Computed values

B for Si in the film (site 2, with 3 Ti and 3 Si as neighbours) at a contact of amorphous Ti0.50Si0.50 on Si, wide sample 6 by r2SCAN -> volume change on adding the dopant -5.76 Å^3, energy remaining after the dopant is removed 0.00098 eV, magnitude of the residual volume change after removing the dopant 0.37 Å^3
P for Si in plane 5 (site 8, with 4 Si as neighbours) at a contact of amorphous Ti0.50Si0.50 on Si, wide sample 1 by HSE06 (VASP, unrelaxed) -> segregation energy E_seg from the bulk -0.27 eV, electron injection barrier shift -0.476 eV
oxygen adlayer on a Nb(110) slab strained by -2% by the mean of r2SCAN and BEEF-vdW -> O adsorption energy (θ = 1/2 → 1 ML) -3.69 eV, energy to exchange the top two layers with adsorbed oxygen 0.00 eV/atom
Si hopping along O-Si⁴⁺-O at a Si(110)/SiO2 interface, model D (around 25: Si-O-Si 141° and 127°) by r2SCAN (VASP, on a learned potential's structure, mesh: 2) -> reaction energy of the hop 0.850 eV
insertion of AlH into the FH2Si–NH2 bond by CCSD(T) at the basis limit -> complex binding energy 45.07 kJ mol⁻¹, insertion TS energy relative to isolated reactants 35.98 kJ mol⁻¹, ΔE_rxn -125.35 kJ mol⁻¹
oxygen adlayer on a Sc(0001) slab strained by +2% by the mean of r2SCAN and BEEF-vdW -> O adsorption energy at 1/4 ML coverage -6.57 eV, differential O adsorption energy from 1/4 to 1/2 ML -6.51 eV, O adsorption energy (θ = 1/2 → 1 ML) -6.40 eV, work function change at 1/4 ML 0.04 eV, perpendicular O vibrational frequency at 1/4 ML 258 cm⁻¹, energy to exchange the top two layers with adsorbed oxygen 0.00 eV/atom
Se jump along Si(0)–Si(II)–Ge (O replaced by Ge) in model B of the interface between Si(001) and SiO2 (case 45, Si–Si distance 2.33 Å, Si–O–Si angle 149°) by r2SCAN (VASP, on a learned potential's structure, mesh: 2, spin orbit: False) -> E_form vs. the atom in crystalline Si 0.64 eV
O2 interacting with the +2%-strained Pt(111) slab carrying 1/4 ML of chemisorbed oxygen by BEEF-vdW (VASP) -> O2 dissociation barrier 0.12 eV, dissociative chemisorption energy ΔE_diss of O2 -1.19 eV, work function prior to adsorption of O2 6.08 eV